DFT results

Calculations on interstitial K near the interface of Si4O5N2 on Si(001) (0.3 Å into the Si from interface 2, bonded to 1 H + 2 N + 6 O at charge +1, bonded to 1 H + 2 N + 2 O + 2 Si at charge -1) with HSE06 (remark: one site in one model; one charge is only metastable; includes a wider rearrangement of the stack; its depth differs with its charge; this method missed its lab check; includes rebonding) yield a vertical CTL (0 → +1) referenced to the Si VBM of 0.31 eV, a lattice relaxation energy following the vertical 0 → +1 transition of 2.89 eV and a mass-weighted distortion ΔQ (+1/0) of 20.9 amu^½ Å.